crystal & symmetry & system & theory & lowest optical phonon at the zone centre (negative if imaginary) [cm⁻¹] \\
\hline
AlBN2 & P3m1 & -1% equibiaxial strain in (0001) & DFT (PBEsol) & 151.9 \\